Computed values

We ran PET-OMAD-S (machine-learned potential) on InAl5As6 [C222] (remark: without LO-TO splitting) and found that its ω_max(Γ) is 369 cm⁻¹.
We ran DFT-r2SCAN on LaNi4Cu [F-43m, No. 216] (remark: without LO-TO splitting) and found that its ω_max(Γ) is 297 cm⁻¹.
We ran DFT-PBEsol on Al4PNSb2 [P-4m2, No. 115] (remark: without LO-TO splitting) and found that its ω_max(Γ) is 427 cm⁻¹.
When CsCl-type YAl is calculated with PET-OMAD-S (machine-learned potential) (remark: without LO-TO splitting), the ω_max(Γ) is 238 cm⁻¹.
We ran HSE06+D3(BJ) on PtSe2 [R-3m] (at 2 GPa) (remark: without LO-TO splitting) and found that its ω_max(Γ) is 248 cm⁻¹.
We ran PET-OMat-S (machine-learned potential) on Ga2AlP2As [I-4m2, No. 119] (remark: without LO-TO splitting) and found that its ω_max(Γ) is 422 cm⁻¹.
When Ba3Mg2Cu2As4 [P-3m1, No. 164] is calculated with PET-MAD-S 1.6 (machine-learned potential) (remark: without LO-TO splitting), the ω_max(Γ) is 281 cm⁻¹.
When Au2MgSiSe2Te2 [C2, No. 5] is calculated with PET-OMAD-S+D3(BJ) (machine-learned potential) (remark: without LO-TO splitting), the ω_max(Γ) is 398 cm⁻¹.